First-principles data

RhCe in Cmcm / r2SCAN / intraband plasma energy at the r2SCAN level 3.57 eV / r2SCAN square-wire resistivity ρ (w = 8 nm, T = 300 K) 33.4 μΩ cm / r2SCAN electron-phonon resistivity at 77 K in the Ziman approximation 5.36 μΩ cm / temperature coefficient of the phonon-limited resistivity at room temperature in r2SCAN 0.34 % per K / τ_Drude (300 K, r2SCAN) 15.3 fs / resistivity anisotropy ρ_max/ρ_min 1.38